First-principles data

r2SCAN gives Ge4C (R3m) ((0001) in-plane biaxial strain of +2%) a lowest optical phonon at the zone centre (negative if imaginary) of 54.13 cm⁻¹. rVV10 gives S (Cmme) (remark: doubtful: it relaxed to a cell whose proportions differ from the given one's by over 8%) a lowest optical phonon at the zone centre (negative if imaginary) of 77.84 cm⁻¹. r2SCAN predicts that NbPt (P2/m) (with the lattice vectors of NbCu) has a lowest optical phonon at the zone centre (negative if imaginary) of 101.1 cm⁻¹. MACE-MPA-0 (machine-learned potential) gives AgPt2Si (C2/m) a lowest optical phonon at the zone centre (negative if imaginary) of 51.27 cm⁻¹.